Relaxed structures from a DFT study of an adatom of Si on free-standing monolayer 1T-SnS2

They can include metastable forms and reference structures, such as a clean host or a free molecule. Learned potentials proposed many of the starting structures, and made any amorphous part.

A slab (S72SiSn36, charge +2), relaxed in r2SCAN+rVV10:
109
Lattice="21.931 0 0 -10.9655 18.9928 0 0 0 19" pbc="T T F"
S 3.728 4.264 7.29
S 14.549 4.262 7.282
S 9.137 13.634 7.31
S 1.794 1.073 7.393
S 5.476 1.055 7.374
S 9.139 1.056 7.376
S 12.802 1.053 7.373
S 16.483 1.071 7.395
S 20.103 1.052 7.44
S 0.001 4.185 7.389
S 7.325 4.226 7.361
S 10.95 4.224 7.357
S 18.277 4.182 7.388
S -1.825 7.366 7.388
S 1.827 7.384 7.381
S 5.493 7.402 7.37
S 9.137 7.39 7.367
S 12.782 7.401 7.36
S 16.452 7.382 7.372
S -3.652 10.547 7.388
S 0.001 10.547 7.393
S 7.304 10.54 7.379
S 10.969 10.54 7.373
S 3.659 10.553 7.396
S 14.618 10.553 7.384
S -5.488 13.722 7.39
S -1.825 13.716 7.391
S 1.836 13.721 7.398
S 5.488 13.722 7.397
S 12.787 13.723 7.388
S -7.332 16.892 7.393
S -3.661 16.882 7.385
S 0.009 16.881 7.388
S 3.678 16.89 7.399
S 7.344 16.897 7.408
S 10.93 16.898 7.406
Sn 1.969 3.247 8.693
Sn 16.307 3.247 8.689
Sn 9.138 15.664 8.716
Sn -1.826 3.196 8.838
Sn 5.526 3.171 8.823
Sn 9.138 3.167 8.839
Sn 12.751 3.171 8.817
Sn 7.32 6.336 8.838
Sn 10.957 6.336 8.832
Sn -3.663 6.355 8.85
Sn 3.682 6.365 8.829
Sn 14.595 6.365 8.818
Sn -5.482 9.507 8.847
Sn 9.139 9.486 8.847
Sn 12.793 9.495 8.848
Sn 7.294 12.622 8.847
Sn 10.983 12.622 8.841
Sn -10.939 18.979 8.848
Sn -3.646 18.987 8.844
Sn -0.008 18.988 8.845
Sn 0.009 6.356 8.855
Sn -1.827 9.507 8.859
Sn 1.828 9.507 8.859
Sn 5.484 9.496 8.86
Sn -7.301 12.657 8.855
Sn -3.651 12.664 8.857
Sn -0.003 12.664 8.863
Sn 3.647 12.657 8.867
Sn -9.12 15.809 8.866
Sn -5.474 15.823 8.858
Sn -1.827 15.824 8.855
Sn 1.82 15.823 8.864
Sn 5.466 15.808 8.873
Sn -7.284 18.989 8.855
Sn 3.63 18.988 8.858
Sn 7.284 18.978 8.851
S 3.62 2.139 10.269
S 7.306 2.108 10.309
S 10.972 2.11 10.307
S 14.657 2.142 10.267
S 1.833 5.229 10.271
S 16.443 5.229 10.265
S -1.828 5.255 10.312
S 5.477 5.269 10.291
S 9.14 5.273 10.305
S 12.802 5.27 10.283
S -3.657 8.432 10.322
S -0.001 8.432 10.328
S 3.65 8.434 10.324
S 7.312 8.437 10.317
S 10.968 8.437 10.311
S 14.627 8.434 10.312
S -5.481 11.605 10.323
S -1.829 11.604 10.328
S 1.824 11.606 10.333
S 5.484 11.611 10.333
S 9.14 11.612 10.307
S 12.795 11.61 10.323
S -7.313 14.775 10.33
S -3.656 14.775 10.325
S 0 14.775 10.33
S 3.659 14.777 10.339
S 7.353 14.791 10.292
S 10.926 14.791 10.288
S -5.486 17.944 10.323
S -1.827 17.939 10.318
S 1.831 17.946 10.326
S -9.154 17.952 10.321
S 5.499 17.953 10.326
S -0.108 2.053 10.435
S 18.385 2.051 10.44
S 9.138 18.07 10.448
Si 20.1 1.066 11.718

A slab (S72SiSn36, charge +2), relaxed in r2SCAN+rVV10:
109
Lattice="21.931 0 0 -10.9655 18.9928 0 0 0 19" pbc="T T F"
S 20.025 1.102 7.332
S 1.916 1.101 7.351
S 16.398 1.077 7.429
S 3.706 4.253 7.45
S 18.232 4.256 7.429
S 10.971 16.784 7.35
S 5.532 1.077 7.459
S 9.147 1.057 7.52
S 12.778 1.057 7.507
S 0.006 4.168 7.51
S 7.341 4.238 7.498
S 10.963 4.227 7.515
S 14.587 4.241 7.48
S -1.819 7.38 7.518
S 1.826 7.379 7.525
S 5.493 7.396 7.52
S 9.142 7.385 7.521
S 12.787 7.387 7.516
S 16.44 7.4 7.509
S 7.308 10.539 7.521
S 10.967 10.517 7.499
S 14.624 10.544 7.522
S -3.655 10.555 7.539
S 0.002 10.552 7.545
S 3.657 10.552 7.54
S -5.488 13.729 7.537
S -1.83 13.719 7.549
S 1.829 13.717 7.544
S 5.49 13.723 7.525
S 9.136 13.657 7.45
S 12.8 13.663 7.46
S -7.356 16.909 7.534
S -3.668 16.883 7.537
S -0.002 16.881 7.537
S 3.666 16.879 7.517
S 7.361 16.906 7.511
Sn 0 0 8.503
Sn 3.741 0.055 8.89
Sn 18.191 0.057 8.856
Sn 1.92 3.212 8.87
Sn 5.535 3.195 8.938
Sn 16.397 3.196 8.91
Sn 20.013 3.213 8.855
Sn 10.967 12.6 8.94
Sn 9.145 15.723 8.87
Sn 12.788 15.725 8.887
Sn 7.341 0.003 8.984
Sn 10.967 0 8.994
Sn 14.592 0.003 8.959
Sn 9.153 3.171 8.987
Sn 12.78 3.171 8.975
Sn 0.001 6.35 8.989
Sn 7.323 6.34 8.99
Sn 10.967 6.331 8.994
Sn 14.611 6.341 8.977
Sn -3.671 6.356 8.96
Sn 3.673 6.356 8.976
Sn -5.481 9.496 8.996
Sn -1.826 9.503 9.004
Sn 1.828 9.504 9.007
Sn 5.483 9.497 9.001
Sn 9.136 9.48 8.99
Sn 12.797 9.481 8.989
Sn -7.296 12.635 8.985
Sn 7.298 12.634 8.977
Sn -3.648 12.66 9.013
Sn 0.001 12.662 9.02
Sn 3.65 12.66 9.007
Sn -5.467 15.819 9.011
Sn -1.821 15.824 9.012
Sn 1.824 15.824 9.003
Sn 5.469 15.819 8.989
S -0.006 1.955 10.312
S 18.29 2.104 10.346
S -9.28 18.023 10.329
S 9.274 18.024 10.311
S 3.637 2.107 10.373
S 7.297 2.112 10.439
S 14.642 2.111 10.416
S -1.828 5.221 10.405
S 1.824 5.224 10.416
S 5.475 5.263 10.436
S 16.459 5.258 10.417
S 9.145 11.621 10.437
S 12.786 11.618 10.44
S -7.355 14.798 10.433
S 7.354 14.803 10.417
S 10.961 14.792 10.373
S -5.525 17.964 10.433
S 5.531 17.967 10.405
S 10.971 2.109 10.458
S 9.137 5.273 10.459
S 12.803 5.271 10.451
S -3.649 8.426 10.459
S 0 8.425 10.472
S 3.65 8.431 10.467
S 7.31 8.442 10.465
S 10.968 8.445 10.46
S 14.626 8.438 10.459
S -5.486 11.612 10.471
S -1.828 11.603 10.482
S 1.831 11.606 10.482
S 5.49 11.617 10.467
S -3.664 14.778 10.483
S 0.004 14.776 10.482
S 3.67 14.783 10.471
S -1.833 17.94 10.469
S 1.845 17.942 10.458
Si 21.916 0.015 11.668

A slab (S72SiSn36), relaxed in r2SCAN+rVV10:
109
Lattice="21.931 0 0 -10.9655 18.9928 0 0 0 19" pbc="T T F"
S 1.839 1.035 7.368
S 9.13 1.043 7.418
S 16.422 1.035 7.369
S 20.096 1.049 7.358
S 5.486 1.053 7.408
S 12.774 1.054 7.408
S -0.011 4.24 7.365
S 3.704 4.249 7.368
S 7.309 4.222 7.415
S 10.951 4.222 7.415
S 18.271 4.24 7.366
S 14.556 4.25 7.369
S -1.836 7.377 7.405
S 1.829 7.391 7.407
S 5.483 7.386 7.416
S 9.13 7.383 7.422
S 12.777 7.387 7.418
S 16.431 7.392 7.41
S 7.305 10.54 7.42
S 10.957 10.54 7.423
S -3.671 10.556 7.421
S -0.003 10.555 7.418
S 3.642 10.551 7.42
S 14.618 10.552 7.426
S 9.131 13.647 7.378
S -5.489 13.703 7.425
S -1.837 13.712 7.423
S 1.816 13.704 7.419
S 5.473 13.701 7.412
S 12.788 13.7 7.417
S -7.324 16.879 7.411
S -3.655 16.878 7.42
S -0.018 16.879 7.418
S 3.652 16.881 7.408
S 7.281 16.868 7.372
S 10.98 16.867 7.374
Sn -1.835 3.209 8.749
Sn 1.911 3.214 8.793
Sn 16.349 3.214 8.792
Sn 9.13 15.717 8.801
Sn -10.932 18.965 8.755
Sn 7.262 18.965 8.754
Sn 5.5 3.16 8.877
Sn 9.13 3.159 8.889
Sn 12.759 3.16 8.876
Sn 0 6.347 8.87
Sn 3.659 6.349 8.877
Sn 7.307 6.329 8.89
Sn 10.953 6.329 8.89
Sn 14.601 6.349 8.878
Sn 18.261 6.348 8.87
Sn -1.836 9.497 8.883
Sn 1.818 9.5 8.885
Sn 5.473 9.493 8.893
Sn 9.13 9.487 8.894
Sn 12.787 9.493 8.897
Sn 16.441 9.5 8.89
Sn 7.289 12.636 8.884
Sn 10.971 12.636 8.887
Sn -3.661 12.659 8.892
Sn -0.01 12.659 8.888
Sn 3.64 12.655 8.887
Sn 14.619 12.654 8.894
Sn -5.487 15.821 8.888
Sn -1.836 15.821 8.889
Sn 1.815 15.821 8.883
Sn 5.46 15.806 8.875
Sn 12.8 15.806 8.88
Sn -7.296 18.984 8.873
Sn -3.657 18.984 8.885
Sn -0.014 18.984 8.884
Sn 3.625 18.984 8.874
S 3.666 2.103 10.33
S 14.594 2.103 10.33
S -1.836 5.249 10.302
S 1.825 5.29 10.329
S 5.471 5.269 10.342
S 12.789 5.268 10.343
S 16.435 5.289 10.329
S 7.288 14.753 10.336
S 10.97 14.754 10.339
S -9.164 17.946 10.308
S 5.493 17.945 10.307
S -0.137 2.033 10.356
S 18.398 2.033 10.356
S 7.296 2.104 10.355
S 10.964 2.104 10.354
S 9.13 5.277 10.357
S -3.671 8.427 10.353
S 0 8.428 10.351
S 3.641 8.432 10.356
S 7.307 8.432 10.36
S 10.952 8.432 10.361
S 14.618 8.431 10.359
S -5.488 11.602 10.363
S -1.835 11.606 10.357
S 1.818 11.603 10.357
S 5.475 11.608 10.359
S 9.129 11.605 10.35
S 12.784 11.608 10.364
S -7.329 14.766 10.359
S -3.658 14.766 10.359
S -0.012 14.766 10.356
S 3.658 14.765 10.354
S -5.493 17.946 10.354
S -1.835 17.932 10.356
S 1.822 17.945 10.353
S 9.13 18.086 10.361
Si 20.095 1.055 11.642

A slab (S72SiSn36, net moment 2 μB), relaxed in r2SCAN+rVV10:
109
Lattice="21.931 0 0 -10.9655 18.9928 0 0 0 19" pbc="T T F"
S 1.838 1.073 7.377
S 5.494 1.067 7.407
S 9.145 1.062 7.426
S 12.792 1.066 7.42
S 16.445 1.071 7.389
S 20.104 1.08 7.387
S 0.007 4.22 7.384
S 7.328 4.223 7.416
S 10.96 4.222 7.42
S 18.275 4.218 7.387
S 3.719 4.253 7.352
S 14.565 4.251 7.36
S -1.823 7.393 7.404
S 1.838 7.405 7.409
S 5.497 7.406 7.419
S 9.142 7.397 7.426
S 12.788 7.403 7.418
S 16.444 7.402 7.408
S 7.312 10.538 7.429
S 10.969 10.537 7.424
S 14.623 10.55 7.423
S -3.654 10.553 7.417
S 0.009 10.554 7.422
S 3.661 10.553 7.433
S -5.478 13.723 7.418
S -1.821 13.727 7.424
S 1.834 13.725 7.432
S 5.486 13.722 7.43
S 9.139 13.657 7.369
S 12.794 13.721 7.416
S -7.315 16.878 7.409
S -3.646 16.879 7.421
S 0.004 16.88 7.43
S 3.668 16.878 7.426
S 7.315 16.865 7.398
S 10.964 16.864 7.39
Sn -1.823 3.212 8.791
Sn 1.938 3.227 8.764
Sn 16.347 3.227 8.773
Sn 9.142 15.708 8.781
Sn -10.925 18.976 8.787
Sn 7.278 18.976 8.794
Sn 5.517 3.168 8.872
Sn 9.142 3.166 8.897
Sn 12.767 3.169 8.882
Sn 7.32 6.336 8.894
Sn 10.964 6.336 8.895
Sn -3.658 6.358 8.873
Sn 0.011 6.358 8.874
Sn 3.674 6.358 8.875
Sn 14.61 6.358 8.877
Sn -5.478 9.508 8.884
Sn -1.823 9.507 8.883
Sn 1.831 9.508 8.891
Sn 5.486 9.498 8.904
Sn 9.142 9.491 8.901
Sn 12.797 9.498 8.898
Sn 7.301 12.636 8.894
Sn 10.982 12.637 8.887
Sn -7.3 12.661 8.889
Sn -3.649 12.666 8.888
Sn 0.002 12.666 8.896
Sn 3.652 12.661 8.904
Sn -9.118 15.813 8.882
Sn -5.473 15.826 8.885
Sn -1.823 15.827 8.894
Sn 1.826 15.826 8.9
Sn 5.471 15.813 8.897
Sn -7.285 18.989 8.873
Sn -3.645 18.99 8.888
Sn -0.002 18.99 8.896
Sn 3.638 18.989 8.889
S 3.648 2.128 10.316
S 14.636 2.131 10.328
S -1.823 5.249 10.316
S 1.831 5.255 10.319
S 5.48 5.265 10.343
S 12.805 5.268 10.348
S 16.453 5.258 10.323
S 7.33 14.787 10.339
S 10.958 14.787 10.331
S -9.147 17.941 10.321
S 5.504 17.943 10.335
S -0.109 2.066 10.393
S 7.307 2.116 10.359
S 10.975 2.116 10.366
S 18.397 2.065 10.398
S 9.141 5.272 10.365
S -3.654 8.444 10.352
S 0.005 8.442 10.354
S 3.651 8.44 10.363
S 7.316 8.444 10.369
S 10.97 8.446 10.367
S 14.633 8.444 10.359
S -5.477 11.602 10.358
S -1.826 11.602 10.359
S 1.828 11.6 10.369
S 5.488 11.605 10.376
S 9.144 11.605 10.359
S 12.797 11.607 10.366
S -7.314 14.781 10.357
S -3.652 14.778 10.359
S 0.001 14.778 10.367
S 3.667 14.78 10.374
S -5.485 17.939 10.355
S -1.825 17.931 10.365
S 1.836 17.94 10.369
S 9.144 18.073 10.411
Si 20.11 1.06 11.648

A slab (S72SiSn36), relaxed in r2SCAN+rVV10:
109
Lattice="21.931 0 0 -10.9655 18.9928 0 0 0 19" pbc="T T F"
S 2.172 1.255 7.371
S 19.76 1.254 7.373
S 10.965 16.487 7.372
S 5.585 1.079 7.657
S 16.347 1.079 7.661
S 0 4.222 7.654
S 7.353 4.246 7.733
S 14.58 4.245 7.736
S 3.727 4.298 7.658
S 18.205 4.298 7.66
S -1.825 7.407 7.733
S 1.826 7.408 7.732
S 10.966 10.504 7.735
S 9.108 13.618 7.66
S 12.824 13.617 7.659
S -5.464 13.709 7.732
S 5.465 13.709 7.734
S -7.31 16.883 7.653
S -3.638 16.871 7.732
S 3.639 16.871 7.735
S 7.311 16.883 7.656
S 9.171 1.061 7.754
S 12.763 1.061 7.757
S 10.967 4.225 7.769
S 5.504 7.412 7.755
S 9.143 7.385 7.769
S 12.79 7.384 7.77
S 16.428 7.411 7.756
S 7.3 10.523 7.756
S 14.632 10.522 7.756
S -3.655 10.552 7.769
S 0.001 10.559 7.77
S 3.656 10.552 7.769
S -1.821 13.714 7.77
S 1.823 13.715 7.771
S 0.001 16.883 7.769
Sn 0.001 0.002 8.333
Sn 3.697 0.059 9.012
Sn 18.236 0.059 9.015
Sn 1.899 3.173 9.013
Sn 20.034 3.173 9.014
Sn 9.169 15.763 9.014
Sn 12.764 15.763 9.011
Sn 5.52 3.188 9.148
Sn 7.327 0.005 9.191
Sn 10.966 0.003 9.235
Sn 14.606 0.005 9.195
Sn 9.148 3.168 9.229
Sn 12.785 3.168 9.231
Sn 16.412 3.187 9.151
Sn 0.001 6.33 9.173
Sn 3.668 6.343 9.192
Sn 7.317 6.339 9.229
Sn 10.966 6.331 9.244
Sn 14.615 6.338 9.231
Sn 18.265 6.343 9.194
Sn -5.484 9.496 9.235
Sn -1.825 9.497 9.227
Sn 1.826 9.497 9.227
Sn 5.486 9.496 9.235
Sn 9.135 9.488 9.231
Sn 12.797 9.488 9.231
Sn 7.307 12.647 9.195
Sn 10.966 12.62 9.151
Sn 14.625 12.647 9.193
Sn -3.654 12.665 9.226
Sn 0.001 12.663 9.244
Sn 3.655 12.664 9.228
Sn -5.484 15.829 9.172
Sn -1.828 15.826 9.226
Sn 1.83 15.826 9.228
Sn 5.485 15.829 9.176
S 0.002 2.038 10.469
S 3.645 2.104 10.539
S 18.289 2.104 10.542
S 10.967 14.787 10.54
S -9.201 17.975 10.468
S 9.205 17.975 10.469
S -1.815 5.209 10.592
S 1.817 5.209 10.591
S -7.363 14.817 10.59
S 7.365 14.817 10.593
S -5.546 17.962 10.59
S 5.549 17.962 10.594
S 7.297 2.121 10.663
S 10.966 2.111 10.707
S 14.635 2.122 10.667
S 5.486 5.259 10.664
S 9.134 5.274 10.702
S 12.798 5.274 10.703
S 16.447 5.259 10.666
S -3.649 8.43 10.69
S 0.001 8.416 10.68
S 3.651 8.429 10.689
S 7.311 8.441 10.706
S 10.966 8.447 10.703
S 14.622 8.442 10.707
S -5.491 11.619 10.689
S -1.833 11.604 10.702
S 1.834 11.604 10.703
S 5.491 11.618 10.691
S 9.155 11.614 10.666
S 12.778 11.614 10.665
S -3.677 14.786 10.679
S 0 14.78 10.702
S 3.678 14.785 10.682
S -1.841 17.94 10.689
S 1.841 17.94 10.691
Si 0.004 0.001 11.629

A slab (S72SiSn36), relaxed in r2SCAN+rVV10:
109
Lattice="21.931 0 0 -10.9655 18.9928 0 0 0 19" pbc="T T F"
S 0.003 10.557 7.647
S 3.662 10.557 7.647
S 1.934 1.118 7.692
S 5.476 1.055 7.717
S 9.143 1.063 7.671
S 12.801 1.064 7.678
S 16.464 1.057 7.733
S 20 1.119 7.699
S 0.002 4.221 7.735
S 3.652 4.217 7.713
S 7.312 4.222 7.678
S 10.973 4.225 7.677
S 14.632 4.222 7.694
S 18.286 4.216 7.729
S -1.821 7.391 7.672
S 1.825 7.392 7.664
S 5.492 7.389 7.664
S 9.145 7.392 7.674
S 12.8 7.391 7.682
S 16.449 7.387 7.679
S -3.655 10.555 7.655
S 7.321 10.557 7.672
S 10.972 10.562 7.691
S 14.62 10.555 7.68
S -5.478 13.726 7.677
S -1.825 13.723 7.651
S 1.833 13.724 7.651
S 5.485 13.728 7.676
S 9.146 13.732 7.728
S 12.794 13.731 7.729
S 10.969 16.764 7.701
S -7.312 16.888 7.743
S -3.654 16.881 7.673
S 0.005 16.89 7.654
S 3.664 16.883 7.679
S 7.318 16.89 7.748
Sn 0.003 0.005 8.755
Sn 7.338 0.001 9.148
Sn 10.97 0.002 9.131
Sn 9.145 3.173 9.143
Sn 7.318 6.337 9.139
Sn 10.97 6.335 9.144
Sn 3.667 6.359 9.14
Sn -5.476 9.502 9.136
Sn -1.824 9.508 9.119
Sn 1.833 9.508 9.113
Sn 5.484 9.502 9.124
Sn 9.143 9.497 9.147
Sn -3.646 12.663 9.122
Sn 0.004 12.667 9.111
Sn 3.654 12.663 9.12
Sn -1.818 15.83 9.121
Sn 1.826 15.829 9.124
Sn 14.602 0 9.16
Sn -1.831 3.22 9.242
Sn 1.842 3.222 9.232
Sn 5.498 3.177 9.167
Sn 12.795 3.172 9.152
Sn 16.443 3.176 9.186
Sn 14.622 6.336 9.155
Sn -3.658 6.358 9.156
Sn 0.005 6.36 9.156
Sn 12.797 9.497 9.154
Sn -7.291 12.649 9.158
Sn 7.298 12.648 9.154
Sn 10.97 12.653 9.183
Sn -9.097 15.798 9.245
Sn -5.458 15.82 9.165
Sn 5.467 15.82 9.17
Sn 9.104 15.797 9.246
Sn -7.258 18.982 9.238
Sn 7.267 18.981 9.249
S 7.33 2.121 10.618
S 10.967 2.111 10.606
S 14.608 2.119 10.632
S 5.499 5.293 10.614
S 9.144 5.282 10.606
S 12.791 5.283 10.615
S 16.442 5.293 10.631
S -1.849 5.354 10.645
S 1.864 5.355 10.637
S 7.309 8.446 10.6
S 10.968 8.439 10.613
S 14.629 8.448 10.612
S -3.653 8.472 10.604
S 0.006 8.473 10.597
S 3.664 8.47 10.592
S -5.458 11.596 10.606
S -1.818 11.613 10.584
S 1.828 11.612 10.581
S 5.466 11.592 10.599
S 9.137 11.593 10.627
S 12.802 11.594 10.631
S -3.627 14.764 10.604
S 0.003 14.772 10.585
S 3.635 14.761 10.606
S -5.402 17.934 10.645
S -1.801 17.934 10.6
S 1.806 17.933 10.605
S 3.671 2.124 10.661
S 18.273 2.122 10.676
S -7.258 14.717 10.651
S 7.267 14.712 10.651
S 10.97 14.763 10.675
S 5.411 17.931 10.655
S 0.011 2.478 10.846
S -8.824 17.767 10.853
S 8.833 17.759 10.857
Si 0.006 0.001 11.353

A slab (S72SiSn36, charge +1, net moment 1 μB), relaxed in r2SCAN+rVV10:
109
Lattice="21.931 0 0 -10.9655 18.9928 0 0 0 19" pbc="T T F"
S 14.554 4.252 7.331
S 9.134 1.047 7.43
S 20.104 1.049 7.399
S 1.827 1.052 7.397
S 5.487 1.052 7.424
S 12.783 1.051 7.409
S 16.449 1.052 7.382
S 0.004 4.215 7.38
S 3.711 4.248 7.356
S 7.317 4.219 7.411
S 10.948 4.219 7.402
S 18.275 4.213 7.371
S -1.826 7.376 7.397
S 1.833 7.39 7.402
S 5.489 7.392 7.405
S 9.134 7.385 7.404
S 12.78 7.394 7.392
S 16.443 7.391 7.389
S 7.305 10.541 7.407
S 10.965 10.543 7.404
S -3.657 10.559 7.415
S 0.002 10.558 7.419
S 3.652 10.555 7.419
S 14.621 10.558 7.412
S 9.137 13.647 7.356
S -5.483 13.719 7.432
S -1.829 13.721 7.436
S 1.825 13.716 7.43
S 5.481 13.712 7.416
S 12.792 13.715 7.417
S -7.32 16.887 7.43
S -3.655 16.882 7.44
S -0.006 16.881 7.436
S 3.662 16.884 7.419
S 7.314 16.879 7.396
S 10.961 16.88 7.402
Sn 16.335 3.23 8.744
Sn -1.828 3.207 8.786
Sn 1.932 3.225 8.773
Sn 14.601 6.357 8.847
Sn 9.137 15.697 8.775
Sn -10.93 18.972 8.806
Sn 7.273 18.972 8.797
Sn 5.512 3.166 8.878
Sn 9.135 3.164 8.89
Sn 12.758 3.167 8.86
Sn 7.315 6.333 8.877
Sn 10.957 6.333 8.869
Sn -3.664 6.353 8.854
Sn 0.007 6.352 8.865
Sn 3.671 6.355 8.866
Sn -5.483 9.504 8.872
Sn -1.829 9.502 8.878
Sn 1.825 9.504 8.881
Sn 5.48 9.494 8.884
Sn 9.136 9.487 8.875
Sn 12.792 9.495 8.875
Sn 7.294 12.63 8.874
Sn 10.979 12.63 8.873
Sn -7.304 12.656 8.89
Sn -3.654 12.662 8.898
Sn -0.004 12.662 8.898
Sn 3.646 12.656 8.891
Sn -9.123 15.808 8.892
Sn -5.478 15.823 8.906
Sn -1.83 15.824 8.909
Sn 1.82 15.823 8.899
Sn 5.465 15.808 8.884
Sn -7.288 18.988 8.894
Sn -3.65 18.987 8.904
Sn -0.01 18.987 8.896
Sn 3.629 18.988 8.876
S 3.644 2.123 10.329
S 14.633 2.127 10.306
S -1.833 5.253 10.304
S 1.828 5.267 10.315
S 5.475 5.275 10.335
S 9.139 5.281 10.346
S 12.801 5.274 10.319
S 16.442 5.262 10.294
S -3.663 8.427 10.339
S 0.001 8.429 10.345
S 3.648 8.435 10.349
S 7.313 8.438 10.346
S 10.964 8.437 10.34
S 14.624 8.431 10.336
S 9.137 11.608 10.336
S 7.324 14.773 10.325
S 10.948 14.77 10.327
S -9.163 17.949 10.334
S 5.502 17.953 10.321
S -0.118 2.049 10.396
S 18.388 2.049 10.39
S 7.304 2.112 10.363
S 10.974 2.113 10.354
S -5.485 11.598 10.357
S -1.83 11.599 10.36
S 1.826 11.602 10.36
S 5.484 11.609 10.355
S 12.79 11.605 10.352
S -7.324 14.766 10.368
S -3.657 14.766 10.374
S 0 14.768 10.372
S 3.666 14.771 10.363
S -5.49 17.945 10.373
S -1.827 17.938 10.374
S 1.835 17.948 10.362
S 9.133 18.075 10.405
Si 20.091 1.065 11.669

A slab (S72SiSn36, charge +1, net moment 1 μB), relaxed in r2SCAN+rVV10:
109
Lattice="21.931 0 0 -10.9655 18.9928 0 0 0 19" pbc="T T F"
S 2.013 1.162 7.351
S 19.92 1.16 7.355
S 10.966 16.672 7.356
S 5.545 1.075 7.535
S 16.389 1.076 7.538
S 3.704 4.264 7.535
S 18.228 4.264 7.539
S 9.127 13.655 7.539
S 12.807 13.655 7.541
S 9.157 1.057 7.606
S 12.777 1.057 7.607
S 0 4.196 7.578
S 7.343 4.24 7.582
S 10.967 4.224 7.608
S 14.591 4.24 7.586
S -1.821 7.391 7.612
S 1.821 7.391 7.61
S 5.494 7.402 7.606
S 9.142 7.386 7.609
S 12.792 7.386 7.611
S 16.439 7.402 7.611
S 7.304 10.537 7.608
S 10.967 10.517 7.587
S 14.629 10.537 7.612
S -3.654 10.552 7.632
S 0 10.553 7.635
S 3.655 10.553 7.627
S -5.476 13.72 7.613
S -1.827 13.716 7.635
S 1.827 13.716 7.633
S 5.477 13.721 7.61
S -7.332 16.895 7.579
S -3.654 16.874 7.61
S 0.001 16.881 7.627
S 3.656 16.875 7.609
S 7.334 16.896 7.581
Sn 0.002 0.001 8.422
Sn 3.716 0.051 8.941
Sn 18.217 0.051 8.945
Sn 1.902 3.192 8.94
Sn 20.031 3.191 8.943
Sn 9.153 15.751 8.945
Sn 12.779 15.752 8.944
Sn 5.526 3.19 9.016
Sn 16.407 3.19 9.021
Sn 10.966 12.614 9.023
Sn 7.332 0.003 9.06
Sn 10.966 0.001 9.086
Sn 14.601 0.003 9.061
Sn 9.15 3.169 9.073
Sn 12.783 3.169 9.075
Sn -3.667 6.347 9.065
Sn 0.001 6.341 9.073
Sn 3.668 6.348 9.06
Sn 7.32 6.34 9.073
Sn 10.966 6.332 9.083
Sn 14.613 6.339 9.077
Sn -5.483 9.496 9.092
Sn -1.826 9.5 9.096
Sn 1.827 9.5 9.094
Sn 5.484 9.496 9.086
Sn 9.136 9.486 9.076
Sn 12.797 9.486 9.078
Sn -7.302 12.644 9.066
Sn 7.303 12.643 9.062
Sn -3.651 12.661 9.097
Sn 0.001 12.662 9.107
Sn 3.652 12.661 9.093
Sn -5.473 15.823 9.074
Sn -1.824 15.825 9.094
Sn 1.826 15.825 9.093
Sn 5.475 15.823 9.072
S 0.002 1.996 10.388
S 3.645 2.105 10.438
S 18.288 2.104 10.443
S 10.966 14.787 10.444
S -9.236 17.996 10.388
S 9.236 17.994 10.396
S 7.299 2.118 10.52
S 10.966 2.111 10.549
S 14.633 2.117 10.522
S -1.821 5.22 10.495
S 1.824 5.22 10.493
S 5.484 5.262 10.52
S 9.135 5.274 10.544
S 12.797 5.274 10.546
S 16.449 5.261 10.524
S 10.966 8.446 10.547
S 9.15 11.615 10.524
S 12.781 11.615 10.526
S -7.355 14.806 10.497
S 7.355 14.804 10.495
S -5.531 17.962 10.493
S 5.532 17.961 10.494
S -3.652 8.431 10.555
S 0.002 8.425 10.558
S 3.654 8.431 10.551
S 7.311 8.441 10.55
S 14.62 8.441 10.554
S -5.489 11.615 10.556
S -1.83 11.605 10.57
S 1.833 11.604 10.567
S 5.491 11.614 10.552
S -3.668 14.781 10.559
S 0.001 14.778 10.567
S 3.669 14.78 10.556
S -1.837 17.942 10.551
S 1.838 17.941 10.551
Si 0.001 0.003 11.649
